formula, space group, system, functional, remark, result, experiment
EuBi₃, P4/mmm, -0.75% equibiaxial strain in (001), DFT-PBEsol, "doubtful: the k-mesh, or the interpolation on it, may be too coarse", unit cell dimension a 4.859 Å; c 5.031 Å; average nearest-neighbor distance 3.436 Å; d_min(Bi–first shell) 3.436 Å; longest center-to-vertex distance in the Bi coordination polyhedron 3.497 Å, -
CuMnSb, I4̄m2, -, DFT-PBEsol, -, unit cell dimension a 4.240 Å; c 5.950 Å; D_calc 7.460 g/cm3; average nearest-neighbor distance 2.590 Å, -
La5YO9, P3m1, -, DFT-PBE, -, unit cell dimension a 3.898 Å; c 18.39 Å; D_calc 6.362 g/cm3; average nearest-neighbor distance 2.402 Å; d_min(La–first shell) 2.339 Å; longest center-to-vertex distance in the La coordination polyhedron 2.766 Å, -
TiNiSi₂, P4/mmm, +1.5% equibiaxial strain in (001), DFT-PBEsol, -, unit cell dimension a 3.832 Å; c 3.457 Å; D_calc 5.323 g/cm3; average nearest-neighbor distance 2.580 Å; d_min(Ti–first shell) 2.580 Å; longest center-to-vertex distance in the Ti coordination polyhedron 2.709 Å, -
KLaRu₂O₆, P4/mmm, -, DFT-PBE, -, unit cell dimension a 4.005 Å; c 7.733 Å; D_calc 6.375 g/cm3; average nearest-neighbor distance 2.118 Å; d_min(O–first shell) 1.881 Å; longest center-to-vertex distance in the O coordination polyhedron 2.022 Å, -
GeSiO₄, Fmmm, -, DFT-PBE, -, unit cell dimension a 5.430 Å; unit-cell edge length b 12.92 Å; c 13.50 Å; D_calc 2.309 g/cm3; average nearest-neighbor distance 1.656 Å, -
Zr₃Ti₄N₇, Immm, -, DFT-PBE, -, unit cell dimension a 3.114 Å; unit-cell edge length b 4.430 Å; c 21.85 Å; D_calc 6.207 g/cm3; average nearest-neighbor distance 2.158 Å; d_min(Ti–first shell) 2.114 Å, -
FeB5Si4, R3m, -, DFT-PBE, -, unit cell dimension a 3.199 Å; c 38.51 Å, -
In2FeF4, I4/mmm, -, DFT-r2SCAN, -, unit cell dimension a 4.048 Å; c 14.28 Å; D_calc 5.130 g/cm3; average nearest-neighbor distance 2.277 Å, -
TiO₂, P6₂22, -, DFT-PBEsol, -, unit cell dimension a 5.713 Å; c 6.275 Å; D_calc 2.243 g/cm3; average nearest-neighbor distance 1.808 Å, TiO2 (phase not stated): density = 4.2 g/cm³ (300 K)
In₃GaAs₄, R3m, +0.8% equibiaxial strain in (0001), DFT-r2SCAN, -, unit cell dimension a 4.278 Å; c 41.47 Å; D_calc 5.410 g/cm3; average nearest-neighbor distance 2.580 Å; d_min(Ga–first shell) 2.455 Å; longest center-to-vertex distance in the Ga coordination polyhedron 2.574 Å, -
MgHgSe2, Pm, +1% biaxial strain in the (001) plane, DFT-PBEsol, -, unit cell dimension a 6.057 Å; unit-cell edge length b 4.342 Å; c 12.68 Å; D_calc 5.720 g/cm3; average nearest-neighbor distance 2.600 Å; d_min(Mg–first shell) 2.575 Å, -